{"formula": "Ir_Ru in RuAl(100) (Al-terminated, site depth 4.3 Å)", "xc": "r²SCAN+rVV10 on rescaled rev-vdW-DF2 geometries", "remark": "the same calculation in rev-vdW-DF2 missed its lab check on pure metals; run without spin, though it may be magnetic", "substitution energy E_sub (Ir on the Ru site, elemental solid reference states) [eV]": -0.98}
{"formula": "molecule of H2 occupying an interstice of the amorphous Ga2O3 network", "case": "Fermi level at the bottom of the conduction band, with H2 gas as the reference state", "xc": "DFT (r2SCAN)", "remark": "a learned potential made the glass; not checked against measurements", "standard deviation σ of the defect formation energy over sites neighbouring voids for intact H2 in the 0 charge state [eV]": 0.14}
{"formula": "bond scission in MoO(HCl)NCl* to give MoONCl* and HCl* on a β-Mo2N(001) slab terminated by Mo and N atoms", "xc": "harmonic transition-state theory on r²SCAN+rVV10//rev-vdW-DF2", "remark": "the same calculation in rev-vdW-DF2 missed its lab check on barriers; a bond is so stretched that an adsorbate may be little more than its pieces", "base-10 logarithm of the forward reaction rate constant in s⁻¹ at 200 °C": 8.4, "base-10 logarithm of the forward reaction rate constant in s⁻¹ at 300 °C": 9.2, "base-10 logarithm of the forward reaction rate constant in s⁻¹ at 400 °C": 9.7}
{"formula": "an adlayer of NO on Al-terminated Al3Ti(110)", "case": "1.4 nm² cell", "xc": "RPBE//rev-vdW-DF2", "remark": "not checked against measurements; the surface itself rearranges; at best metastable in rev-vdW-DF2", "E_ads per adsorbate at 2.9 nm⁻² (average, negative = bound) [eV]": -2.09, "E_ads per adsorbate at 5.7 nm⁻² (average, negative = bound) [eV]": -1.82}
{"formula": "Zn(hfac) adsorbed on Cu(111)", "case": "hfac: hexafluoroacetylacetonate", "xc": "rev-vdW-DF2", "remark": "this method missed its lab check", "E_form (ref. Zn(s), H2O(g), CH4(g), HF(g), H2(g)) [eV]": 8.57}
{"formula": "a-InZnO (In:Zn = 1:1)", "case": "Zn atom (neighbours O at 1.84, 1.87 and 1.91 Å; nearest metal Zn at 3.02 Å; 3.52 Å from the defect) at interstitial H (charge +1; as a hydroxyl; nearest metals Zn at 2.3 Å, Zn at 2.5 Å, In at 2.6 Å, Zn at 2.9 Å and In at 2.9 Å)", "xc": "LAK on r²SCAN geometries", "remark": "such values missed their lab check; a learned potential made the glass", "⁶⁷Zn NMR quadrupolar coupling parameter C_Q [MHz]": 52.7, "quadrupolar asymmetry parameter ηQ": 0.40}
{"formula": "tungsten", "case": "substitutional Cd atom", "xc": "DFT (r2SCAN)", "remark": "the same calculation in PBEsol missed its lab check", "relaxation volume ΔV_rel [Å³]": 2.7, "slope of the defect formation energy versus biaxial strain in the (110) plane (tensile positive) [meV/%]": -63, "formation energy change per unit tensile strain under [100] uniaxial stress [meV/%]": -25}
{"formula": "5-atom Al cluster on the TiN(111) surface terminated with a monolayer of O substituting for the next N layer", "case": "most stable configuration found, no reaction with the surface", "xc": "r²SCAN+rVV10", "remark": "this method missed its lab check; a larger cell may hold a lower, longer shape; an idealized termination", "Eb/n relative to isolated adatoms (positive = attractive) [eV]": -0.23, "energy required to detach a single atom from the cluster onto the bare surface as an isolated adatom [eV]": -0.59, "formation energy per atom with respect to bulk metal [eV]": 0.23, "average binding energy per atom of the supported cluster, free-atom reference (positive = bound) [eV]": 3.50, "fragmentation energy into adsorbed clusters of 3 and 2 atoms [eV]": 0.03}
{"formula": "amorphous In-Ga-Zn oxide (In:Ga:Zn = 4:1:1)", "case": "In atom (bonded to 4 O; 3.49 Å from the defect) at an O vacancy holding one H (charge +1; as H on metal; the missing O was bonded to 1 In and 2 Ga; nearest metals Ga at 1.8 Å, In at 2.3 Å, Ga at 2.7 Å, In at 3.6 Å and In at 3.6 Å)", "xc": "DFT (r2SCAN)", "remark": "such values missed their lab check, which had only other elements; a learned potential made the glass", "¹¹⁵In NMR quadrupolar coupling parameter C_Q [MHz]": 161, "quadrupolar asymmetry parameter ηQ": 0.19}
{"formula": "low-density amorphous InGaZnO4 (5.24 g/cm³)", "case": "O atom (bonded to 4 In; 3.55 Å from the defect) at an O vacancy holding one H (charge -1; as H on metal; the missing O was bonded to 2 In and 1 Zn; nearest metals In at 1.6 Å, In at 1.8 Å, Zn at 2.2 Å, Zn at 2.6 Å and In at 3.4 Å)", "xc": "LAK on r²SCAN geometries", "remark": "such values missed their lab check; a learned potential made the glass; metals trap two of the electrons, and in HSE06 such forms are almost never as stable as charge +1", "nuclear quadrupole coupling constant C_Q of ¹⁷O [MHz]": 2.38}
{"formula": "oxygen-vacancy–sulfur complex near the interface of an amorphous HfO2 film on amorphous In3GaZn2O8", "case": "a-In3GaZn2O8 side of interface 1, d = 0.5 Å", "xc": "HISS", "remark": "one site in one model; a metastable level in HSE06; the glass itself may hold the carrier; includes a wider rearrangement of the stack; the same calculation in HSE06 missed its lab check", "thermodynamic transition level ε(+3/+2) relative to the valence band maximum of amorphous In3GaZn2O8 [eV]": 0.73}
{"formula": "Cl⁻ substitution at [SnCl3(OH)3]²⁻ in water (consuming H⁺ and giving [SnCl4(OH)2]²⁻ + H2O)", "xc": "ωB97M-V/SMD//B3LYP-D4 with 12 explicit outer waters plus a DLPNO-CCSD(T) correction found without them", "remark": "not checked against measurements, and ωB97M-V/SMD's mean absolute error on binding constants is 1.8 log units", "log10 equilibrium constant (25 °C)": 2.6}
{"formula": "4H-silicon carbide", "case": "F–B defect pair (F_{C}–B_{Si}), 4H polytype, charge 0, on the C site with 4 Si at 1.89 Å and the Si site with 4 C at 1.89 to 1.90 Å, atom: F with 1 Si at 1.64 Å, part of the defect", "xc": "PBEsol ΔSCF on r²SCAN geometries", "remark": "such values missed their lab check, which had only other elements", "F 1s core-level binding energy shift relative to substitutional F on the C site in charge state +1 [eV]": -1.66}
{"formula": "MeSO3H adsorbed on dried amorphous SiO2, with strained, exposed Si and 1.4 free OH per nm²", "case": "coverage 0.69 per nm², reacted: split into CH3SO3 (on Si) and H (on O), 1 O-H bond opened", "xc": "RPBE-D3//r²SCAN+rVV10", "remark": "the same calculation in r2SCAN+rVV10 missed its lab check; one small patch, and a learned potential made the glass; the surface is metastable, as it has a lower form; other products may be lower", "reaction energy for chemisorption from the gas, with reaction at the surface (negative = exothermic) [eV]": -2.72}
{"formula": "reaction (CH3)3CN* + O* → CH3C(CH2)(CH3)N* + OH* on the Mo(111) surface", "xc": "rev-vdW-DF2", "remark": "not checked against measurements", "reaction energy for separately adsorbed reactants and products [eV]": 0.44}
{"formula": "amorphous Ga-Zn oxide (Ga:Zn = 1:2)", "case": "O atom (bonded to 1 Ga and 3 Zn; 2.91 Å from the defect) at interstitial H (charge +1; as a hydroxyl; nearest metals Zn at 2.5 Å, Zn at 2.5 Å, Zn at 2.7 Å, Zn at 2.9 Å and Zn at 3.2 Å)", "xc": "DFT (r2SCAN)", "remark": "such values missed their lab check; a learned potential made the glass; includes a lasting rearrangement of the glass", "nuclear quadrupole coupling constant C_Q of ¹⁷O [MHz]": 1.95, "quadrupolar asymmetry parameter ηQ": 0.47}
{"formula": "cubic diamond (carbon)", "case": "N interstitial defect, defect charge +1, concentration 1e20 cm⁻³, carrier-phonon scattering not included", "xc": "PBEsol (partly with r²SCAN force constants) + T-matrix and Boltzmann transport", "remark": "the same calculation in r2SCAN missed its lab check on dopants that give free carriers; from a small supercell, whose images affect the defect strongly; the force constants are rough", "mean phonon-defect scattering rate τ⁻¹ at a frequency of 4 THz [ns⁻¹]": 1.2, "mean phonon-defect scattering rate τ⁻¹ at a frequency of 6 THz [ns⁻¹]": 10, "mean phonon-defect scattering rate τ⁻¹ at a frequency of 8 THz [ns⁻¹]": 100, "mean phonon-defect scattering rate τ⁻¹ at a frequency of 12 THz [ns⁻¹]": 150, "mean phonon-defect scattering rate τ⁻¹ at a frequency of 16 THz [ns⁻¹]": 150, "mean phonon-defect scattering rate τ⁻¹ at a frequency of 24 THz [ns⁻¹]": 100}
{"formula": "α-Al2O3 (surface orientation (0001), no adsorbates)", "case": "ordered monolayer of the thiol C11H24OS (R-SH → RS* + H*, R = 11-hydroxyundecyl, H* on a surface anion), packing density 3.41 molecules/nm², 2 per supercell", "xc": "rev-vdW-DF2", "remark": "not checked against measurements", "energy of reaction per attached molecule starting from the unfunctionalised substrate and the gas (negative if downhill) [eV]": -2.34, "area-normalized reaction energy with respect to the uncoated substrate and the vapor (negative values favorable) [eV/nm²]": -8.0}
{"formula": "amorphous In-Ga-Zn oxide (In:Ga:Zn = 5:1:6)", "case": "O atom (neighbours Ga at 1.86 Å (which has 3 O), Zn at 1.98 Å (4 O), Zn at 2.19 Å (4 O), In at 2.19 Å (5 O); 2.81 Å from the defect) at an O vacancy (charge +1; the missing O was bonded to 1 In, 1 Ga and 2 Zn; nearest metals Ga at 1.7 Å, Zn at 1.8 Å, Zn at 2.0 Å, In at 2.6 Å and Zn at 3.3 Å)", "xc": "HSE06 on r²SCAN geometries", "remark": "a learned potential made the glass; this form is never the stable one in HSE06", "s contribution to the local spin moment in the PAW sphere [electrons]": 0.003, "α minus β p-electron population in the atom's PAW sphere [electrons]": 0.045}
{"formula": "adsorbed Al5 cluster on the basal plane of monolayer 1T-PtSe2", "case": "most stable configuration found, no reaction with the surface", "xc": "r²SCAN+rVV10", "remark": "this method missed its lab check; rests on an intact structure that is metastable against reacting with the surface", "Eb/n relative to isolated adatoms (positive = attractive) [eV]": 0.51, "energy required to detach a single atom from the cluster onto the bare surface as an isolated adatom [eV]": 0.68, "formation energy per atom with respect to bulk metal [eV]": 1.21, "average binding energy per atom of the supported cluster, free-atom reference (positive = bound) [eV]": 2.53, "fragmentation energy into adsorbed clusters of 3 and 2 atoms [eV]": 1.38}
{"formula": "cyclo[CH(SiH)CHCHCHCH]* -> cyclo[CH(Si)CHCHCHCH]* + H* on Si-terminated NiSi2(111)", "xc": "optB88-vdW//rev-vdW-DF2", "remark": "the same calculation in rev-vdW-DF2 missed its lab check", "intrinsic activation energy of the surface step, from the adsorbed reactant [eV]": 0.74}
{"formula": "amorphous SrTiO3", "case": "reaction Sr-O + H2O → Sr-OH + H-O of one molecule with one Sr-O bond, at one 2.59 Å bond picked as typical, with the attacked Sr bonded to 7 O, and the leaving O to 1 Ti and 3 Sr at angles of 89°, 97° and 110° to the bond", "xc": "r²SCAN on r²SCAN+rVV10 geometries", "remark": "barely checked against measurements; a learned potential made the glass; other bonds change too; probably about 0.2 eV too low, to judge by coupled cluster on molecules; the search is unsure in glasses with a metal; the attacked bond doesn't fully break", "energy of the transition state with respect to the separated reactants (free molecule and glass) [eV]": 0.36, "activation energy Ea from the lowest-energy pre-reaction state at the bond [eV]": 0.27}
{"formula": "bare Co(0001) slab", "case": "reaction [C2H5O]* + Hf(NMe2)4 → NMe2* + [C2H5O]Hf(NMe2)3 (Hf(NMe2)4 = tetrakis(dimethylamido)hafnium) at a full inhibitor layer of ethanol (bound by EtOH → C2H5O* + ½ H2; 5.4 per nm²), lateral cell area 1.47 nm², under 10 Pa of gas", "xc": "transition-state theory on rev-vdW-DF2//r²SCAN+rVV10", "remark": "not checked against measurements; an unconfirmed saddle; with estimated vibrations", "lg(k/s⁻¹) for the reaction starting from the adsorbed state, 250 °C": -13.2}
{"formula": "a free-standing (001) film of 7 cation layers cut from polar orthorhombic (Pca21) ZrO2", "case": "polar axis c, bare, faces named by its polarization as cut", "xc": "r²SCAN+rVV10", "remark": "not checked against measurements; the film left that phase as it relaxed, and what it became depends on the search", "average cation Bader charge in cation layer 7 (counted from the positive polar surface) [e]": 2.60}
{"formula": "reaction RhCl(PF3)2* + H* → Rh(PF3)2* + HCl* on the Rh(111) surface", "xc": "harmonic transition-state theory on r²SCAN+rVV10//rev-vdW-DF2", "remark": "the same calculation in rev-vdW-DF2 missed its lab check on barriers; probably too high; only an estimate, as no saddle converged; the slab's lower magnetic state isn't used", "log10 of the site-normalized forward rate constant in s⁻¹ at unit coverages, 200 °C": -3.7, "log10 of the site-normalized forward rate constant in s⁻¹ at unit coverages, 300 °C": -0.3, "log10 of the site-normalized forward rate constant in s⁻¹ at unit coverages, 400 °C": 2.2, "log10 of the reverse reaction rate per site in s⁻¹ at unit coverages and 300 °C": 12.9}
{"formula": "the gas-phase ion-pair formation e⁻ + RhH(chd) → RhH⁻ + chd⁺ + e⁻", "case": "chd: 1,3-cyclohexadiene", "xc": "ωB97M-V//ωB97X-D3(BJ)", "remark": "not checked against measurements; the double hybrid and the other functionals disagree", "reaction threshold energy from thermochemistry at 0 K [eV]": 9.10}
{"formula": "SiO2 on 4H-SiC(11-20)", "case": "model's 5 C atoms bonded to three Si and one O in the 4H-SiC in a stack", "xc": "PBEsol on HSE06 geometries", "remark": "atoms' shifts narrowly missed their lab check; one small model of the interface", "mean initial-state C 1s binding-energy shift (relative to the mean line inside the 4H-SiC) [eV]": 1.21, "lowest initial-state C 1s binding-energy shift (relative to the mean line inside the 4H-SiC) [eV]": 0.96, "highest initial-state C 1s binding-energy shift (relative to the mean line inside the 4H-SiC) [eV]": 1.48}
{"formula": "rutile-phase TiO2 containing 1 Be in place of Ti and 2 F in place of O per 16 formula units", "case": "relaxed to zero stress, lowest-energy configuration sampled, SG P1", "xc": "r²SCAN+rVV10", "remark": "not checked against measurements; the rutile cell is partly reconstructed; the rutile cell can't hold a distortion that may lower it", "calculated band-gap energy [eV]": 2.30}
{"formula": "boron-doped wurtzite GaN (16.7% of cation sites)", "case": "(0001) growth plane, +1% biaxial strain, one quasi-random Ga40B8N48 simulation cell, free of domain walls", "xc": "DFT (r2SCAN)", "remark": "not checked against measurements; linear only in small strains", "C11 [GPa]": 376, "C12 [GPa]": 124, "C13 [GPa]": 95, "C33 [GPa]": 371, "C44 [GPa]": 109}
{"formula": "elementary step CH2C(C)CC* + * → CH2CCC* + C* on Ru(0001)", "xc": "RPBE//rev-vdW-DF2", "remark": "not checked against measurements", "reaction energy for separately adsorbed reactants and products [eV]": -0.15}
{"formula": "two-atom system of uncharged Al and Hf in free space", "case": "zero of energy at infinitely separated atoms, lowest electronic state obtained", "xc": "scalar-relativistic r²SCAN", "remark": "not checked against measurements", "pair interaction energy at an interatomic distance of 0.6 Å [eV]": 732.9, "pair interaction energy at an interatomic distance of 0.7 Å [eV]": 427.2, "pair interaction energy at an interatomic distance of 0.8 Å [eV]": 266.9}
{"formula": "elementary step CHCHCHCH* + * → CHCHCHC* + H* on C54-TiSi2(111) with Si termination", "xc": "rev-vdW-DF2", "d(C–H) at the transition state for the bond being cleaved [Å]": 1.57, "imaginary frequency of the transition state (magnitude, rigid slab) [cm^-1]": 1282, "q_ads(TS), net Bader charge [e]": -2.63, "ZPE(TS) − ZPE(reactant state) [eV]": -0.23}